At the GGA-PBEsol level, wz-AlN with a cation-site Sc concentration of 41.7% ((0001) film at 0% biaxial strain, one quasi-random Al28Sc20N48 cell) (remark: not checked against measurements) shows an ε_11^S (static, ⊥ c) of 10.35 and an ε_∥(0) for E ∥ c at fixed strain of 15.43.
At the r2SCAN+rVV10 level, a free-standing (112) slab of tetragonal (P42/nmc) Hf0.5Zr0.5O2 with 10 cation layers (indexed on a 3.6 × 3.6 × 5.2 Å cell, Hf and Zr in alternate planes, bare) (remark: not checked against measurements) shows an energy of the parent bulk crystal relative to the bulk monoclinic (P21/c) phase of 94.9 meV per cation.
According to HSE06-D3(BJ)//r2SCAN+rVV10, the reaction Mg(OCH3)* + Cl* + CH3OH(g) → Mg(OCH3)2* + HCl(g) at a top Mg atom (originally bonded to 5 Cl) on MgCl2 (10-14) (1.56 nm² cell) (remark: not checked against measurements) has a ligand-uptake reaction energy of 0.39 eV.
According to LAK on r2SCAN geometries, an In atom (bonded to 5 O; to 4 O without the defect; 2.89 Å from the defect) at interstitial H (charge -1; as H on metal; nearest metals In at 1.9 Å, In at 2.1 Å, In at 2.9 Å, In at 3.0 Å and Zn at 3.4 Å) in amorphous In-Ga-Zn oxide (In:Ga:Zn = 4:1:1) (remark: such values missed their lab check, which had only other elements; a learned potential made the glass; usually not the lowest form at this charge) has a nuclear quadrupole interaction constant C_Q(¹¹⁵In) of -114 MHz.
According to CCSD(T)-corrected RPA+rSE//r2SCAN+rVV10, InMe3 adsorbed on amorphous SiO2 with 4.1 OH per nm² (coverage 0.69 per nm², intact) (remark: not checked against measurements; the cluster correction is less sure than usual; one small patch, and a learned potential made the glass; the surface is metastable, as it has a lower form) has an adsorption energy, defined as E(adsorbate/surface) − E(surface) − E(free adsorbate) of -0.70 eV.
At the r2SCAN with HSE06 band edges level, a substitutional N impurity at the O site in tetragonal perovskite BaTiO3 (on the 2c site with 2 Ti neighbours at a mean 1.99 Å, in the growth that favours it most, with chemical potentials relative to the elements of -1.03 eV for N and -4.11 eV for O) (remark: the perfect host is probably unstable at 0 K; an unsure finite-size correction; not checked against measurements) shows a formation energy at the VBM for charge state +5 of -3.30 eV.
According to ωB97M(2)//PBE0-D3(BJ), the gas-phase reaction Al(allyl)3 → Al(allyl)2 + allyl (remark: not checked against measurements) has a BDE at 298 K of 274.2 kJ/mol.
At the r2SCAN on HSE06 geometries level, a Si vacancy in HfSiO4 (I41/amd) (charge 0, spin 1, about C1 symmetry, nucleus: O with 1 Si at 1.63 Å and 2 Hf at 2.15 to 2.23 Å, 3.28 Å from the atom with the most spin) (remark: a lower, rearranged state exists; the state is in doubt; the sign means little, as η is near 1) shows a ¹⁷O quadrupolar coupling constant C_Q of -2.42 MHz.
At the r²SCAN level, interstitial H at the Al3Sc(111)/Ti(0001) coincidence interface (most stable site, one solute atom per 0.87 nm², matched at 1:4 surface cells, rotated by 0°, Ti strained by -1.6% and -1.6%) (remark: an idealized interface, with no sites tried inside the Ti) shows a nearest Ti neighbor distance of the H solute of 1.86 Å, a nearest Sc neighbor distance of the H solute of 1.89 Å, a μ_Hirshfeld(H solute) of 0.00 μ_B and a hydrogen solute atomic volume from Voronoi analysis of 10.3 Å³.
At the r2SCAN-D4//ωB97X-D3(BJ) level, the product complex of the gas-phase ligand exchange NbBr5 + AlH3 → NbHBr4 + AlH2Br (singlet) (remark: not checked against measurements) shows an enthalpy relative to the separated reactants at 298 K of -169.1 kJ/mol.
According to r2SCAN+rVV10, tris(tert-butoxy)(hydroxy)silane adsorbed on clean Ru(0001) (1.01 nm² cell) (remark: crowded by its periodic images) has a change in the cell's dipole moment on adsorption (positive if its positive end points outward) of 0.79 e Å, a ΔWF upon adsorption of -1.42 eV, a ZPE correction to the adsorption energy of -0.06 eV and a ΔS_ads (harmonic, 250 °C, 1 bar) of -199 J/(mol K).
At the PBE0-D3(BJ) on r2SCAN+rVV10 geometries level, the reaction Si-C + H2O → Si-OH + H-C of one molecule with one Si-C bond in hydrogenated amorphous SiCN with 21 atomic percent hydrogen (simulated as Si46N32C26H28) (at one 1.9 Å bond picked as typical, with the attacked Si bonded to 2 N and 2 C, and the leaving C to 2 H and 2 Si at angles of 107°, 110° and 112° to the bond) (remark: not checked against measurements; the glass is a bond-switching model; other bonds change too; this glass's gap and easiest reactions may be those of defects) shows an energy of the pre-reaction complex relative to the gas-phase molecule and the bare glass of 0.86 eV.